* KGdTe₄ [#125], for T = 300 K: r²SCAN+rVV10 median speed of the phonons responsible for heat conduction along the easiest heat-flow direction 1.5 km s⁻¹, median τph (heat carriers, highest-κ direction) 9.7 ps
* Ba₂Cu₂Cd₂S₅ [#12], for T = 300 K: r2SCAN median speed of the phonons responsible for heat conduction along the hardest heat-flow direction 1.2 km s⁻¹, median heat-carrier lifetime in the least thermally conductive direction 9.4 ps
* CsBe2(BO3)F2 [R32], at 300 K: r2SCAN median speed of the phonons responsible for heat conduction along the easiest heat-flow direction 3.2 km s⁻¹, median τph (heat carriers, highest-κ direction) 1.2 ps
* BaH₂SiP₄O₁₄ [#2], for T = 300 K: r2SCAN median speed of the phonons responsible for heat conduction along the hardest heat-flow direction 2.2 km s⁻¹, median heat-carrier lifetime in the least thermally conductive direction 7.0 ps